{"formula": "PtCo₅Fe₃", "sg": "#44", "xc": "HSE06", "remark": "doubtful: it includes the strain energy of another functional's geometry", "ΔH_mix relative to Co₈Pt (I4/mmm) and Fe₈Pt (I4/mmm) [meV per atom]": -1.586}